An H atom (neighbours In at 1.88 Å (which has 5 O), Ga at 1.95 Å (4 O); nearest O at 2.49 and 2.55 Å) at interstitial H (charge -1; as H on metal; nearest metals In at 1.9 Å, Ga at 2.0 Å, Zn at 2.6 Å, Ga at 3.1 Å and Zn at 3.4 Å) in InGaZnO4 (amorphous) was studied in LAK on r²SCAN geometries (remark: such values missed their lab check, which had only other elements; a learned potential made the glass; usually not the lowest form at this charge), where its ²H quadrupole coupling C_Q (eQV_zz/h) equals 0.036 MHz and its EFG tensor asymmetry equals 0.72.